gas-phase reaction Hf(N(CH3)2)3Cp + HOSiH2OSiH2OH → Hf(OSiH2OSiH2OH)(N(CH3)2)3 + CpH, second reactant: a molecular model of a pair of neighbouring silanols; surface modeled: silica
functional: ωB97M-V//ωB97X-D3(BJ)
remark: not checked against measurements; the new group bends back onto the metal, which a surface may not allow; a species has a lower, rearranged form
ΔH$_{rxn}$ at 298 K: -39.5 kJ mol⁻¹
Gibbs free energy of reaction at 100 °C and 1 bar: -33.2 kJ mol⁻¹
Gibbs free energy of reaction at 200 °C and 1 bar: -30.8 kJ mol⁻¹
Gibbs free energy of reaction at 300 °C and 1 bar: -28.2 kJ mol⁻¹
Gibbs free energy of reaction at 400 °C and 1 bar: -25.4 kJ mol⁻¹

Ru (0001), bare, reaction Ru(tmm)(CO)3 → Ru(tmm)(CO)2* + CO* (Ru(tmm)(CO)3 = tricarbonyl(trimethylenemethane)ruthenium) at a full inhibitor layer of trichloro(propyl)silane (bound by Si(nPr)Cl3 → SiC3H7Cl* + 2 Cl*; 1.3 per nm²), less one molecule per cell,, 1.57 nm² slab cell, gas phase at 10 Pa
functional: transition-state theory on r2SCAN+rVV10
remark: not checked against measurements; the inhibitors move aside, over an unknown barrier; with estimated vibrations
Arrhenius activation energy of the surface reaction starting from the adsorbed state at 250 °C: 0.03 eV
log10 of the prefactor of the reaction from the adsorbed state in s⁻¹ at 250 °C: 13.1
log10(k/s⁻¹) from the adsorbed state at 250 °C: 12.8
log10(k$_{rev}$/s⁻¹) at 250 °C: 11.5
base-10 logarithm of the per-site forward rate in s⁻¹ at 250 °C, assuming no reverse reaction: 4.2